Crystal; Case; Functional; Remark; Result
(Sc, Ta) co-doped TiO2 in the α-PbO2 structure (2 Sc and 2 Ta on Ti sites per 8 f.u.); lowest arrangement found, stress-free, space group P-1; r2SCAN+rVV10; "not checked against measurements; the α-PbO2-type cell's phonons weren't tested"; "mean bond distance around Sc 2.103 Å; Sc effective coordination number 5.9; mean bond distance around Ta 1.971 Å; Ta effective coordination number 5.6; mean bond distance around Ti 1.938 Å; Ti effective coordination number 5.4"
Ruddlesden-Popper Sr2TiO4 supercell (4 f.u.) containing 2 La on the Sr sublattice and 2 Sc on the Ti sublattice; lowest arrangement found, stress-free, space group Pc; r2SCAN+rVV10; not checked against measurements; "mean bond distance around Sc 2.070 Å; length of the shortest bond to any scandium atom 2.032 Å; Sc effective coordination number 5.9; largest deviation of Sc from its ideal lattice site 0.04 Å; largest deviation of O from its ideal lattice site 0.33 Å"
anatase TiO2 with 2 Sc for Ti and 2 F for O in 8 formula units; lowest arrangement found, stress-free, space group C2/m; r2SCAN+rVV10; not checked against measurements; "mean bond distance around Sc 2.069 Å; Sc effective coordination number 5.9; mean bond distance around Ti 1.929 Å; Ti effective coordination number 5.6"
(Sc, Sb) co-doped TiO2 in the α-PbO2 structure (4 Sc and 4 Sb on Ti sites per 8 f.u.); lowest arrangement found, stress-free, space group P2/c; r2SCAN+rVV10; "not checked against measurements; the α-PbO2-type cell's phonons weren't tested"; "mean bond distance around Sc 2.104 Å; Sc effective coordination number 6; mean bond distance around Sb 1.990 Å; Sb effective coordination number 5.9"